DFT results

compound; symmetry; method; remark; HgSnSe–CdSnSe mixing energy (P3m1 endmembers as reference) [meV/atom]
cadmium mercury tin selenide Cd3HgSn4Se4; No. 156; HSE06; doubtful: the cells may differ in a second way, such as a distortion that only some of them made, so their differences needn't come from the stated change; -22.21